monoclinic HfO2 (P21/c), W on Hf's site next to Zr on Hf's site, charge 0, spin 1, about C1 symmetry, nucleus: O with 1 Zr at 2.04 Å, 1 W at 2.05 Å and 1 Hf at 2.11 Å, 2.05 Å from the atom with the most spin by HSE -> atomic p spin population ρ_p (PAW sphere) 0.023 electrons
α-cristobalite SiO2(101) with 4.9 single silanols per nm², reaction O-AlEt2* + O3 → O-AlEt(CH2CH2-OOOH)* (oxidant's insertion; following O-H* + AlEt3 → O-AlEt2* + C2H6; the grafted Al is bonded to one O and one OH of the surface), 1.63 nm² cell by ωB97M-V//r²SCAN+rVV10 (remark: not checked against measurements) -> product energy referenced to the separated reactants -2.31 eV, reaction energy relative to the separated reactants, product at the best site found -2.81 eV
3C-SiC (F-43m, cubic), Fe_{Si}, 3C polytype, charge 0, spin 2, about C3v symmetry, nucleus: C with 4 Si at 1.88 to 1.89 Å, 4.75 Å from the atom with the most spin, mean of 3 alike by HSE (remark: may be spin-contaminated) -> smallest-magnitude principal value of the ¹³C hyperfine tensor 0.94 MHz, intermediate-magnitude principal value of the ¹³C hyperfine tensor 0.98 MHz, A(¹³C) principal value (largest in magnitude) 1.50 MHz, core spin-polarisation contribution to the ¹³C Fermi contact term 0.03 MHz
B-site Hf substitutional in a freestanding hexagonal BN sheet by r²SCAN+rVV10 (remark: the conduction band edge is a weakly bound state; such values missed their lab check) -> donor level (+1/0) below E_c 3.80 eV